- NbMo2CN2 [Amm2]: SCAN near-Fermi-level density of states (DOS, window half-width ≈ 0.2 eV) 0.323 states/eV per atom
- orthorhombic PtSi [No. 62], +3% biaxial strain parallel to (100): HISS near-Fermi-level density of states (DOS, window half-width ≈ 0.2 eV) 0.177 states/eV per atom, total energy per atom referenced to zero strain 28.77 meV/atom, average in-plane stress (tensile positive) 10.04 GPa
- MnCrCaP2 [No. 119], +3% (100) biaxial strain, out-of-plane dimension fixed: DFT-r2SCAN near-Fermi-level density of states (DOS, window half-width ≈ 0.2 eV) 0.511 states/eV per atom, degree of spin polarisation around E_F -24.45 %, largest atomic spin magnetic moment 2.749 μB
- TiB3N4 [No. 6]: DFT-PBEsol near-Fermi-level density of states (DOS, window half-width ≈ 0.2 eV) 0.206 states/eV per atom, modulus of rigidity (Hill average) 168.7 GPa, Young's modulus E in the Hill approximation 415.3 GPa, Hill-averaged Poisson ratio 0.231, isotropic aggregate V_P 11.44 km/s, transverse sound velocity v_t of the polycrystalline aggregate 6.762 km/s
- Lu2AsBi [No. 166], +2.4% biaxial strain parallel to (0001): WC near-Fermi-level density of states (DOS, window half-width ≈ 0.2 eV) 0.164 states/eV per atom, average electron speed at the Fermi level 6.812 10⁵ m/s
- Zr3SiC [No. 221]: WC near-Fermi-level density of states (DOS, window half-width ≈ 0.2 eV) 0.766 states/eV per atom
- AgTi [No. 51], +2.4% biaxial strain parallel to (010): LDA+SOC near-Fermi-level density of states (DOS, window half-width ≈ 0.2 eV) 1.545 states/eV per atom, largest atomic spin magnetic moment 0.156 μB, highest atom-resolved orbital moment m_L in absolute value 0.002 μB
- NiMn2CoFe2 [No. 99]: MS1 near-Fermi-level density of states (DOS, window half-width ≈ 0.2 eV) 0.602 states/eV per atom, degree of spin polarisation around E_F -43.09 %, largest atomic spin magnetic moment 3.590 μB